Simulation summary

We ran GFN1-xTB (tight binding) on aluminium arsenide (AlAs) ([001], [110] shear strain component = +4.5%) and found that its E_strained − E_unstrained is 5.192 meV per atom and its shear stress τ is 1.710 GPa.

We ran r²SCAN+D4 on aurous bromide (AuBr) (P4₂/ncm) (ε_[100] = -4.5%, uniaxial) and found that its E_strained − E_unstrained is 2.811 meV per atom and its applied uniaxial stress (σ > 0 for tension) is -0.731 GPa.